First-principles data

CsMn2InBr6 (C2/c) by r2SCAN+U+rVV10 => mean combined spin moment of each Mn atom and the polarization it induces 5 μB
SnMoO4 (I41md) by r²SCAN => unscreened plasma frequency 1.02 eV, vF,rms 1.96 ×10⁵ m/s, product of electrical resistivity ρ and carrier mean free path λ 99.3 ×10⁻¹⁶ Ω m², smallest principal plasma frequency 0.66 eV, largest intraband plasma frequency 1.16 eV, resistivity–mean free path product along the best axis 78.8 ×10⁻¹⁶ Ω m²
La2Pd3Al5 (Ibam) by r²SCAN => average Bader volume of La 22.4 Å3, average Bader volume of Pd 28.7 Å3, average Bader volume of Al 13.5 Å3
NiPdNpO6 (P-31c) by r2SCAN+U => in-plane (ab) hole effective mass 14 m₀, hole effective mass along the c axis 6.9 m₀
ZrCuSi (I4/mmm) by r²SCAN => magnitude of e²qQ/h at the Cu site 9.50 MHz, highest-frequency Cu NQR line 4.86 MHz, EFG Vzz (Si) 1.67 ×10²¹ V/m², asymmetry parameter η of the Si EFG tensor 0.00
monoclinic TlGaSe2 (C2/c) by r2SCAN+rVV10 => number of 4p electrons per selenium atom in filled states 4.5, DOS-weighted average of E − E_VBM over occupied Se 4p states -2.46 eV
NdMo2SbO9 (C2/c) by r²SCAN => number of 5d electrons per neodymium atom in filled states 1.1, DOS-weighted average of E − E_VBM over occupied Nd 5d states -3.35 eV, number of 4d electrons per molybdenum atom in filled states 3.4, DOS-weighted average of E − E_VBM over occupied Mo 4d states -4.22 eV, number of 5s electrons per antimony atom in filled states 1.5, DOS-weighted average of E − E_VBM over occupied Sb 5s states -5.64 eV
RaPb4Se5 (Immm) by r2SCAN+rVV10 => mean atomic volume 31.0 Å³ per atom